Ca2ScNbO6 in R-3, on the lattice of Sr2ScNbO6
functional: PBEsol
softest optical mode frequency at q = 0 (negative if unstable): -43.67 cm^-1

A-La2O3, (10-10)-plane biaxial strain: +0.8%
functional: DD-r²SCANH
computed direct gap E_g,dir: 6.109 eV
measured: La2O3 (C-form, Ia-3): optical gap 5.6 eV (film, onset of strong absorption, UV absorption edge)

Ti2AgNiAl2 in No. 187
functional: PET-OMat-S (machine-learned potential)
V/N: 15.3 A^3/atom

LaPtZn in No. 187
functional: PET-OMat-S (machine-learned potential)
formation energy per atom: -0.88 eV atom⁻¹

NbMoN in No. 129, (001)-plane biaxial strain: +1%
functional: HSE06
softest optical mode frequency at q = 0 (negative if unstable): 142.0 cm^-1

Cd4HgS3Te2 in No. 160
functional: LDA
formation energy per atom: -0.43 eV atom⁻¹

BSe in Fmm2
functional: rev-vdW-DF2
V/N: 16.5 A^3/atom

La2NiGaC in No. 123
functional: HSE06
B_0: 85 GPa

TiCoNiAl in No. 216
functional: HSE06
net magnetic moment μ: 0.50 μB/atom

ordered MgS0.2Se0.8 in No. 71, +3.6% strain along the [010] axis, no transverse cell relaxation
functional: B1WC
computed direct gap E_g,dir: 2.889 eV

KNaMg2Bi2 in P4mm
functional: AM05
computed direct gap E_g,dir: 0.218 eV

La2Ni3Ge in No. 166
functional: PBEsol
remark: without LO-TO splitting
highest optical phonon frequency at Γ: 210 cm^-1